With r2SCAN, we obtain for an O atom (of a hydroxyl; neighbours Ga at 1.96 Å (which has 5 O), Zn at 2.07 Å (5 O), In at 2.55 Å (5 O); H at 1.000 Å; 1.0 Å from the defect) at interstitial H (charge -1; as a hydroxyl; nearest metals Ga at 2.6 Å, Zn at 2.6 Å, Zn at 2.8 Å, In at 2.9 Å and In at 3.1 Å) in amorphous InGaZnO4 (remark: not checked against measurements; a learned potential made the glass; metals trap two of the electrons, and in HSE06 such forms are almost never as stable as charge +1; without the cell's charged background, about 0.2 eV higher per unit of positive charge; with the core hole its sign may differ) an initial-state oxygen 1s core-electron binding energy minus its mean value in the film without defects of 0.06 eV and an O 1s BE shift (initial state only, same atom, defective minus pristine) of -0.23 eV.